Simulation summary

With rVV10, we obtain for a two-dimensional (2D) nanosheet of Sc₂Se₃ in R3̄m (number of layers: 2) a cleavage energy E_cl of 0.37 J/m².
With MACE-MPA-0+D3(BJ) (machine-learned potential), we obtain for Ga₄SnSb₂S in Fmm2 an E_form of -0.15 eV/atom.
Calculations on Ba₃ZrRu₂O₉ in P6₃/mmc with GGA-PBEsol yield an E_form of -2.41 eV/atom.
Calculations on the TeSe(010) surface in P2₁2₁2₁ (13.1 Å thick layer) with HSE yield a calculated band-gap energy of 0.00 eV. Experimentally, bulk Se0.5Te0.5 (alloy, P3121) has an optical gap of 0.75 eV (approximate, nominal composition, optical absorption).
Calculations on Mg₂Sn₂GeO₈ in C2/m with rev-vdW-DF2 (remark: doubtful: it includes the strain energy of another functional's geometry) yield an E_form of -2.09 eV/atom.
With r²SCAN, we obtain for RbMnI₃ in P6₃/mmc a largest local spin magnetic moment μ_spin of 4.454 μ_B.
Calculations on the point defect Ga_Al in Cu₃AlTe₄ in P4̄3m (1 out of 4) with r2SCAN-L (remark: doubtful: it includes the strain energy of another functional's geometry) yield a substitution energy E_sub of 0.65 eV.
With r²SCAN, we obtain for the point defect Cd_Rh in A15 Nb₃Rh (with 12.5% cadmium) a cell length a of 5.162 Å, a mean distance between the dopant and its 12 nearest neighbours of 2.934 Å and a change in cell volume per atom of 0.915 %.
With HSE, we obtain for the point defect Pb_Ta in trirutile Ta₂VO₆ (1 out of 8) (remark: not the ground state; doubtful) a calculated largest E_g near the Fermi energy of 0.390 eV.
Calculations on Ni9Si2Sb in P4/mmm with optB86b-vdW (remark: doubtful: the average over energy may be far from the value at the Fermi level itself, and can even change the other way) yield a density of states within about 0.4 eV of the Fermi energy of 0.590 states/eV per atom.
Calculations on the hexagonal Laves phase LuRe₂(101̄0) surface (9.2 Å thick layer) with GGA-PBEsol yield a γ_surf of 2.54 J/m².
Calculations on the point defect Te_Pb (q = 0) (next to 3 S and 3 Te) in Pb₄CdSTe₄ in C2/m (30 atoms per supercell) with r²SCAN yield a calculated largest E_g near the Fermi energy of 0.554 eV and a calculated energy gap between occupied and unoccupied states of 0.554 eV.
With HISS, we obtain for a neutral O interstitial in Ta3Si2 in P4/mbm (30-atom cell) a density of states within about 0.4 eV of the Fermi energy of 0.386 states/eV per atom.
Calculations on ordered Mg₀.₂₅Cd₀.₂₅Hg₀.₅Te₀.₃₇₅Se₀.₆₂₅ in I4mm with GGA-PBEsol (remark: doubtful: the cell and its end members may not have kept one structure) yield a ΔE_mix vs. P4mm MgCdHg₂Te₄ and P4mm MgCdHg₂Se₄ of 41.50 meV/atom.
With PET-OMat-S (machine-learned potential), we obtain for the Y₂IrSi(010) surface in Amm2 (6.2 Å thick layer) a γ_surf of 1.19 J/m².
Calculations on the Ti₅AlPb₂(100) surface in I4/mcm (10.6 Å thick layer) with LDA yield a density of states within about 0.2 eV of the Fermi energy of 1.401 states/eV per atom.